{"formula": "intermetallic HfNi₄Ga", "sg": "F4̄3m", "xc": "DFT-r2SCAN", "unscreened Drude plasma frequency ħω_p [eV]": 3.22, "lowest bulk plasmon energy [eV]": 16.33, "percentage of solar radiation absorbed by an opaque slab [%]": 40, "fraction of daylight transmitted by a 10-nm-thick film [%]": 22, "average interband ε₂ between 800 and 2500 nm": 45}